Calculated properties

- Ag4Ni3O10Sb2 in #12: r2SCAN+U ⟨q_Bader⟩(Ag) 0.56 e, ⟨q_Bader⟩(Ni) 1.33 e, ⟨q_Bader⟩(Sb) 3.00 e, ⟨q_Bader⟩(O) -1.22 e
- F6RuSr in #2: r2SCAN ⟨q_Bader⟩(Sr) 1.78 e, ⟨q_Bader⟩(Ru) 2.21 e, ⟨q_Bader⟩(F) -0.66 e